Co diffusion in fcc Cu (bulk) was studied in RPBE (remark: the same calculation in r2SCAN missed its lab check), where its energy penalty for substitutional occupancy by Co relative to its most stable state there equals 0.00 eV and its relative energy of the substitutional Co–vacancy pair on Cu sites, referenced to the most stable Co state there equals 1.00 eV.